| Formula | Case | Theory | Remark | Result |
|---|---|---|---|---|
| Al(N(CH3)2)Cp adsorbed on Al/Ni-terminated NiAl(110) | - | rev-vdW-DF2 | - | shortest bond from adsorbate Al to surface Ni 2.40 Å; shortest bond from adsorbate Al to surface Al 2.74 Å; shortest bond from adsorbate N to surface Al 2.07 Å; Al-N bond length within the adsorbate 1.95 Å; C-N bond length within the adsorbate 1.48 Å; longest Al-C bond length within the adsorbate 2.23 Å |
| AlEt3 adsorbed on bare NiSi(010), in the setting Pnma, whose b is the shortest axis | coverage 0.89 per nm², intact | vdW-DF2 | the thin slab distorts; the surface is metastable, as it has a lower form; at best metastable, as a reacted form is lower in r2SCAN+rVV10 | shortest bond from adsorbate Al to surface Ni 2.50 Å |